{"formula": "antiperovskite Ca3SnO", "sg": "Pm-3m", "case": "temperature: 300", "xc": "PET-MAD, anharmonic (SCPH), static frequency at 300 K, on a structure that the potential relaxed and DFT didn't", "static frequency of the lowest optical mode at Γ at 300 K by SCPH in a learned potential [cm⁻¹]": 123}
{"formula": "Hf2OsPdSb2", "sg": "P-4m2", "case": "temperature: 300", "xc": "PET-OMAD, anharmonic (SCPH), static frequency at 300 K, on a structure that the potential relaxed and DFT didn't", "static frequency of the lowest optical mode at Γ at 300 K by SCPH in a learned potential [cm⁻¹]": 102}
{"formula": "BeZnPBr", "sg": "I2_12_12_1", "case": "temperature: 300", "xc": "PET-MAD, anharmonic (SCPH), static frequency at 300 K, on a structure that the potential relaxed and DFT didn't", "static frequency of the lowest optical mode at Γ at 300 K by SCPH in a learned potential [cm⁻¹]": -87}
{"formula": "SrSn4Te5", "sg": "I4/mmm", "case": "temperature: 300", "xc": "PET-OMAD, anharmonic (SCPH), static frequency at 300 K (on a structure that the potential relaxed and DFT didn't)", "static frequency of the lowest optical mode at Γ at 300 K by SCPH in a learned potential [cm⁻¹]": 22}
{"formula": "LiPrCl4", "sg": "P-6", "case": "temperature: 300", "xc": "PET-OMat, anharmonic (SCPH), static frequency at 300 K, on a structure that the potential relaxed and DFT didn't", "static frequency of the lowest optical mode at Γ at 300 K by SCPH in a learned potential [cm⁻¹]": -49}
{"formula": "Na2Li2Cu2Se3", "sg": "Immm", "case": "temperature: 300", "xc": "PET-MAD, anharmonic (SCPH), static frequency at 300 K, on a structure that the potential relaxed and DFT didn't", "static frequency of the lowest optical mode at Γ at 300 K by SCPH in a learned potential [cm⁻¹]": 54}
{"formula": "LiLaTe2", "sg": "R-3m", "case": "temperature: 300", "xc": "PET-OMat, anharmonic (SCPH), static frequency at 300 K (on a structure that the potential relaxed and DFT didn't)", "static frequency of the lowest optical mode at Γ at 300 K by SCPH in a learned potential [cm⁻¹]": 79}
{"formula": "thallium antimony telluride", "sg": "R-3m", "case": "temperature: 300", "xc": "PET-OMat, anharmonic (SCPH), static frequency at 300 K, on a structure that the potential relaxed and DFT didn't", "static frequency of the lowest optical mode at Γ at 300 K by SCPH in a learned potential [cm⁻¹]": 36}